Calculated properties

When Cd4 Mg2 Se3 Te3 [#156] is calculated with GGA-PBEsol, the volume is 30.7 Å³/atom.

We ran WC on In3 Lu1 [#221] (remark: doubtful) and found that its Fermi-surface average of vF is 7.455 10⁵ m/s.

When Ge1 W1 [#51] is calculated with LDA (remark: doubtful), the Fermi-surface average of vF is 4.039 10⁵ m/s.

When L10 NiFe (+3% biaxial strain in the (110) plane) is calculated with GGA-PBE, the net magnetization is 1.58 μ_B/atom. When unstrained Fe0.5Ni0.5 (alloy, Fm-3m) is measured, the saturation moment per atom is 1.56 μB (single crystal, 300 K, disordered, volume magnetization).

When GaAl6P7 [R3m] (+3% uniaxial strain along [1-100], other dimensions held) is calculated with GGA-PBEsol, the nearest-neighbor distance averaged over all atoms is 2.381 angstrom, the shortest P–X distance (X in the first shell) is 2.374 angstrom and the maximum first-shell P–neighbour separation r_max is 2.411 angstrom.

We ran r²SCAN on Ge1 Pd3 Pt3 Si2 [#189] (+3.6% biaxial strain in the (0001) plane, other dimensions held) and found that its nearest-neighbor distance averaged over all atoms is 2.486 angstrom, its shortest Pd–X distance (X in the first shell) is 2.587 angstrom and its maximum first-shell Pd–neighbour separation r_max is 2.972 angstrom.

When a sheet of As2Se3 (+0.8% biaxial strain in its plane) is calculated with GGA-PBEsol, the E(ε) − E(0) is 0.639 meV/atom and the average in-plane stress σ2D (+ tensile, − compressive) is 0.289 N/m.

When Se1 Zn1 is calculated with HSE06@PBE, the theoretical VBM–CBM gap is 2.11 eV. As measured, it has a band gap of 2.82 eV.